amorphous GaZnO_x (Ga/Zn = 1/5), O atom (bonded to 1 Ga and 3 Zn; 2.86 Å from the defect) at interstitial H (charge +1; as a hydroxyl; nearest metals Ga at 2.5 Å, Zn at 2.6 Å, Zn at 2.9 Å, Zn at 2.9 Å and Zn at 3.0 Å) / r²SCAN (remark: such values missed their lab check; a learned potential made the glass) / NQCC C_Q for ¹⁷O 1.71 MHz / quadrupole asymmetry parameter η 0.30
amorphous In-Ga oxide (In:Ga = 1:1), O atom (bonded to 1 In and 2 Ga; to 2 In and 1 Ga without the defect; 3.58 Å from the defect) at an O vacancy with one H 3.3 Å away (charge -1; as H on metal; the missing O was bonded to 1 In and 2 Ga; the metals nearest to the vacant site are In at 1.5 Å, Ga at 1.7 Å, Ga at 2.7 Å, Ga at 3.5 Å and In at 3.7 Å) / LAK on r2SCAN geometries (remark: such values missed their lab check; a learned potential made the glass; metals trap two of the electrons, and in HSE06 such forms are almost never as stable as charge +1) / NQCC C_Q for ¹⁷O 3.77 MHz
amorphous In-Zn oxide (In:Zn = 1:3), O atom (bonded to 1 In and 3 Zn; 3.40 Å from the defect) at an O vacancy with one H 3.2 Å away (charge -1; as H on metal; the missing O was bonded to 4 Zn; the metals nearest to the vacant site are Zn at 1.5 Å, Zn at 1.6 Å, Zn at 2.0 Å, Zn at 2.7 Å and Zn at 3.2 Å) / LAK on r2SCAN geometries (remark: such values missed their lab check; a learned potential made the glass; it may ionize in a larger cell; metals trap two of the electrons, and in HSE06 such forms are almost never as stable as charge +1) / NQCC C_Q for ¹⁷O 3.60 MHz
amorphous GaZnO_x (Ga/Zn = 1/1), O atom (bonded to 2 Ga and 1 Zn; 3.03 Å from the defect) at an O vacancy (charge +2; the missing O was bonded to 3 Ga; nearest metals Ga at 1.8 Å, Ga at 2.2 Å, Ga at 2.5 Å, Zn at 2.9 Å and Zn at 3.8 Å) / r²SCAN (remark: such values missed their lab check; a learned potential made the glass; includes a lasting rearrangement of the glass) / NQCC C_Q for ¹⁷O -4.71 MHz / quadrupole asymmetry parameter η 0.88
amorphous InGaO_x (In/Ga = 2/1), O atom (bonded to 3 In and 1 Ga; 3.02 Å from the defect) at interstitial H (charge -1; as a hydroxyl; nearest metals In at 2.4 Å, In at 2.5 Å, In at 2.5 Å, In at 2.9 Å and Ga at 3.2 Å) / r²SCAN (remark: such values missed their lab check; a learned potential made the glass; it may ionize in a larger cell; metals trap two of the electrons, and in HSE06 such forms are almost never as stable as charge +1; includes a lasting rearrangement of the glass) / NQCC C_Q for ¹⁷O -2.46 MHz / quadrupole asymmetry parameter η 0.23
amorphous GaZnO_x (Ga/Zn = 5/1), O atom (bonded to 3 Ga; 1.92 Å from the defect) at interstitial H (charge -1; as a hydroxyl; nearest metals Ga at 2.5 Å, Ga at 2.5 Å, Ga at 2.5 Å, Zn at 2.6 Å and Ga at 3.2 Å) / HSE06 on r2SCAN geometries (remark: such values missed their lab check; a learned potential made the glass; metals trap two of the electrons) / NQCC C_Q for ¹⁷O 3.80 MHz
amorphous In-Ga oxide (In:Ga = 3:1), O atom (bonded to 3 In and 1 Ga at 1.87 to 2.38 Å), defect-free, quenched sample 8 / r2SCAN with semicore states (remark: such values missed their lab check; a learned potential made the glass) / NQCC C_Q for ¹⁷O 4.36 MHz
amorphous In-Zn oxide (In:Zn = 1:2), O atom (of a hydroxyl; neighbours In at 2.22 Å (which has 6 O), In at 2.26 Å (6 O), Zn at 2.29 Å (5 O); H at 0.973 Å; 0.97 Å from the defect) at interstitial H (charge +1; as a hydroxyl; nearest metals Zn at 2.3 Å, Zn at 2.5 Å, In at 2.7 Å, In at 2.7 Å and In at 2.7 Å) / HSE06 on r2SCAN geometries (remark: such values missed their lab check; a learned potential made the glass) / NQCC C_Q for ¹⁷O -6.17 MHz / quadrupole asymmetry parameter η 0.80
amorphous In-Ga-Zn oxide (In:Ga:Zn = 2:1:2), O atom (bonded to 2 In, 1 Ga and 1 Zn; 2.76 Å from the defect) at interstitial H (charge -1; as a hydroxyl; nearest metals Zn at 2.6 Å, Zn at 2.7 Å, In at 2.7 Å, Ga at 3.0 Å and Zn at 3.2 Å) / LAK on r2SCAN geometries (remark: such values missed their lab check; a learned potential made the glass; it may ionize in a larger cell; metals trap two of the electrons, and in HSE06 such forms are almost never as stable as charge +1; includes a lasting rearrangement of the glass) / NQCC C_Q for ¹⁷O 2.06 MHz
amorphous 1:4:1 indium-gallium-zinc oxide, O atom (bonded to 3 In at 2.03 to 2.22 Å), defect-free, quenched sample 4 / LAK on r2SCAN geometries (remark: such values missed their lab check; a learned potential made the glass) / NQCC C_Q for ¹⁷O 3.43 MHz
amorphous InGaO_x (In/Ga = 1/5), O atom (bonded to 1 In and 2 Ga; 3.93 Å from the defect) at interstitial H (charge -1; as a hydroxyl; nearest metals Ga at 2.4 Å, Ga at 2.5 Å, In at 2.6 Å, Ga at 3.0 Å and Ga at 3.1 Å) / r²SCAN (remark: such values missed their lab check; a learned potential made the glass; metals trap two of the electrons, and in HSE06 such forms are almost never as stable as charge +1) / NQCC C_Q for ¹⁷O 4.48 MHz / quadrupole asymmetry parameter η 0.57
amorphous 3:2:1 indium-gallium-zinc oxide, O atom (bonded to 2 In and 1 Ga at 1.88 to 2.26 Å), defect-free, quenched sample 5 / LAK on r2SCAN geometries (remark: such values missed their lab check; a learned potential made the glass) / NQCC C_Q for ¹⁷O 4.23 MHz